Simulation summary

Within r²SCAN ΔSCF on r²SCAN+rVV10 geometries, a surface Zr atom (bonded to 6 O, and to O of the adsorbate; 1.3 Å below the adsorbate-free surface's top heavy atom) beside the adsorbed product of the step O-Zr(NMe2)3* + H2O → O-Zr(NMe2)2(OH)* + HNMe2 (earlier: Zr(NMe2)4 binds at O-H and loses NMe2 as HNMe2) on hydroxylated (-111) surface of monoclinic ZrO2 with 4.5 bridging OH groups per nm² (surface concentration Γ = 0.75 nm⁻²) (remark: its lab check passed, but had no case like this; the product may have lower forms; less sure for a transition metal in a compound) is found to have a core-level Zr 3d5/2 binding-energy shift (relative to the substrate's own line) of 0.28 eV, an initial-state part of the Zr 3d5/2 shift (relative to the substrate's own line) of 0.18 eV and a final-state (screening) part of the Zr 3d5/2 shift (relative to the substrate's own line) of 0.10 eV.